First-principles data

crystal  method  remark  formation energy referenced to gas-phase CH<sub>4</sub> and H<sub>2</sub> [eV]
Si/Ti-terminated Ti<sub>5</sub>Si<sub>3</sub>(0001) with adsorbed CH<sub>2</sub>C  optB88-vdW//rev-vdW-DF2  the same calculation in rev-vdW-DF2 missed its lab check; the program warned about an electronic state  1.35